tetragonal Hf₅Ba₆S₁₆ in I4/mmm | HSE06 hybrid DFT | calculated min. direct gap: 1.75 eV
CaSnO3 in R-3 | r2SCAN+rVV10 | crystal elongation from the Wulff construction: 1 | Wulff shape flatness: 1.26 | proportion of the equilibrium particle surface occupied by the dominant facet type: 33 % | mean specific surface energy of the Wulff polyhedron: 1.32 J/m2 | formation energy ΔE_f for a 5 nm crystallite: -2.416 eV atom⁻¹ | particle sphericity from the Wulff construction: 0.94
spinel cadmium aluminum selenide, neutral V_Se, Se-rich chemical potentials | r2SCAN+rVV10 | defect formation enthalpy ΔH_f: 3.02 eV
Ga31AlO48 in R3 | B3LYP | formation enthalpy: -1.99 eV atom⁻¹
SrPt5Si2 in Immm | r2SCAN meta-GGA | theoretical density: 13.62 g/cc | ΔE vs. competing phases: 4 meV atom⁻¹ | E_coh per atom: 5.82 eV atom⁻¹ | density of states at the Fermi level: 0.31 per eV per atom
cubic Hg₃OCl₄ in P2₁3 | r2SCAN meta-GGA | theoretical density: 6.24 g/cc | ΔE vs. competing phases: -8 meV atom⁻¹ | E_coh per atom: 1.89 eV atom⁻¹
trigonal Al₂SrGe₂ in P3̄m1 | r2SCAN+rVV10 | net magnetization: 0.00 μB/atom
orthorhombic Sn₂Al₂Ca₂O₉ in Pbcn | r2SCAN meta-GGA | bulk modulus K: 133 GPa
tetragonal Zr₂YN₃ in I4/mmm, (110) facet | r2SCAN meta-GGA | molecular H₂O adsorption energy (DFT, r2SCAN): -0.72 eV
tetragonal Au₄Pd₇Dy in P4/mmm | r2SCAN meta-GGA (remark: 4f levels left out) | calculated energy gap: 0.00 eV
orthorhombic Sn₅TiO₁₂ in Cmmm | r2SCAN meta-GGA | electronic dielectric permittivity ε_el (r2SCAN meta-GGA): 4.46
rhombohedral Ta₃C₂ in R3̄m, (0001) facet, sites: 2 | RPA, on RPBE's structures | ΔE_ads of CO at the RPA level: -2.34 eV
orthorhombic zinc metasilicate pyroxene | r2SCAN meta-GGA | bulk modulus K: 65 GPa [measured: ZnSiO3 (ilmenite): bulk modulus = 216 GPa (K' assumed 4, static compression XRD)]
orthorhombic Cu₃Ni₂Ba in Cmcm, (110) facet | RPBE (remark: relaxed again to a volume 8% larger than its try's) | hydrogen adsorption energy calculated with the RPBE functional: -0.53 eV
monoclinic strontium metaphosphate in P2₁/c | the study of doping limits (r2SCAN, against HSE06's band edges) | p-type doping limit above the VBM: 1.00 eV
triclinic AuSeO₃Br in P1̄ | HSE06 with spin-orbit coupling | HSE06 Rashba fraction of the CBM spin texture: 0.00 % | valley splitting at the valence band maximum (HSE06): 0.000 meV | difference between the minimum direct gap and the fundamental gap (HSE06+SOC): 0.13 eV
CsCu2Sc3Te6 in C2/m | r2SCAN+rVV10 | net magnetization: 0.00 μB/atom
rhombohedral AuTlO₂ in R3̄m, (011̄2) facet | r2SCAN meta-GGA | electron work function: 5.59 eV
monoclinic Pt₂BaP₃ in P2₁/c, (100) facet | r2SCAN meta-GGA | surface energy: 1.02 J/m2
orthorhombic Nb₁₅SiB₁₆ in Cmm2, (001) facet | r2SCAN meta-GGA | surface energy: 2.91 J/m2
tetragonal RuBa₂O₅ in I4mm | r2SCAN meta-GGA | self-trapped hole level depth: 0.67 eV | hole self-trapping energy: 0.266 eV
tetragonal Al₂BiSe₄ in P4/nnc | r2SCAN+rVV10 | crystal elongation from the Wulff construction: 1.88 | Wulff shape flatness: 1 | proportion of the equilibrium particle surface occupied by the dominant facet type: 39 % | mean specific surface energy of the Wulff polyhedron: 0.45 J/m2 | formation energy ΔE_f for a 5 nm crystallite: -0.754 eV atom⁻¹ | particle sphericity from the Wulff construction: 0.90
orthorhombic Ti₃ZrN₄ in Cmmm, compare: mixture | BEEF-vdW | formation energy calculated with the BEEF-vdW functional: -1.604 eV atom⁻¹ | formation energy uncertainty from the BEEF-vdW ensemble: 0.231 eV atom⁻¹ | spread in the energy relative to the mixture of competing phases: 7 meV atom⁻¹ | share of ensemble functionals that energetically favor it over the mixture of competing phases: 0.00 %
tetragonal Fe₈Mn in I4/mmm, (101) facet | r2SCAN meta-GGA | surface energy: 2.33 J/m2
hexagonal Cu₉Mn₃Pr₂As₇ in P6̄ | r2SCAN meta-GGA | shear modulus G: 45 GPa | Young's modulus (Y): 118 GPa
Sr23BeHf4O32 in Cm, (001) surface | DFT (PBEsol) | surface energy: 0.65 J/m2
weberite-type TaDy₃O₇ in C222₁ | r2SCAN meta-GGA | formation enthalpy: -3.74 eV atom⁻¹
tetragonal Be₂Pd₃Li₃ in P4mm | r2SCAN meta-GGA | theoretical density: 5.82 g/cc | ΔE vs. competing phases: 69 meV atom⁻¹ | E_coh per atom: 3.46 eV atom⁻¹ | density of states at the Fermi level: 0.29 per eV per atom
orthorhombic BeZr₄N₂ in Cmcm | r2SCAN meta-GGA | net magnetization: 0.00 μB/atom
monoclinic In₂TeSe in Pm | r2SCAN meta-GGA | formation enthalpy: -0.57 eV atom⁻¹
cubic GaIrTi₆ in Pm3̄ | r2SCAN meta-GGA | theoretical density: 7.14 g/cc | ΔE vs. competing phases: 9 meV atom⁻¹ | E_coh per atom: 5.23 eV atom⁻¹ | density of states at the Fermi level: 0.65 per eV per atom
monoclinic Ga₄SiO₈ in C2/m, Hᵢ | the study of a defect (r2SCAN, against HSE06's band edges) | defect formation energy at mid-gap under the most favorable growth conditions: 0.57 eV